Computed values

When LaTl5Te4 (space group C2/m, #12) is calculated with N12, the calculated smallest direct gap is 1.197 eV.
When TiCu2Al4(11-20) surface (space group R3m, #160) (4.2 Å film) is calculated with HSE, the calculated band gap Eg is 0.0 eV.
We ran HSE on Ti_i× in Cs2NaTiF6 (space group Fm-3m, #225) (30-atom cell, from the pure elements) (remark: doubtful: it includes the strain energy of another functional's geometry) and found that its formation energy is 5.1 eV.
When the (110) surface of Au4Al (space group I4/m) (10.2 Å film) is calculated with GGA-PBEsol, the γ_surf is 1.0 J m-2.
When CaNi2In2(1 0 0) surface (space group I4/mmm, #139) (6.5 Å film) is calculated with r²SCAN, the γ_surf is 1.0 J m-2.
When ordered Ba0.5Sr0.25Ca0.25O (space group P4/mmm, #123) is calculated with HSE, the D_calc is 5.191 g/cc, the ⟨dNN⟩ is 2.648 Å, the cell length a is 5.307 Å, the length of lattice vector c is 5.296 Å, the average distance between Sr and its 6 nearest neighbours is 2.652 Å and the average distance between Ba and its 6 nearest neighbours is 2.652 Å.
When Mg2PtSn (space group P63/mmc, #194) is calculated with r²SCAN+SOC, the density of states N(E) averaged over approximately EF ± 0.2 eV is 0.182 states/eV per atom.
We ran HSE on Ge substituting for B in In4GaBAs6 (space group P1) (1 in 4) (remark: doubtful: it includes the strain energy of another functional's geometry) and found that its substitution energy E_sub is -1.5 eV.